formula & space group & case & functional & remark & result \\
\hline
wurtzite ZnO & P63mc & Ag on Zn's site next to Ga on Zn's site, charge +1, spin 1/2, about C1 symmetry, nucleus: Zn with 4 O at 1.96 to 1.99 Å, 3.08 Å from the atom with the most spin & DD-PBE0 on HSE06 geometries & the isotropic part lacks core polarization & ⁶⁷Zn isotropic hyperfine interaction A_iso -5.68 MHz; b(⁶⁷Zn) (hyperfine convention A∥ = a + 2b) 0.79 MHz \\
titanium nitride & Fm-3m, no. 225 & (100) cleavage through a layer of substitutional Ta on Ti sites, 2.79 Ta per nm² or 1 per 4 primitive cells of the plane, neutral cell, cut between atomic planes 2.12 Å apart, with Ti and N outermost on both sides, with Ta in the crystal before cleaving & r²SCAN & - & partial charge on tantalum from Bader analysis 2.12 e; minimum Ta-N distance 2.138 angstrom; sheet-normal dilatation 0.07 angstrom \\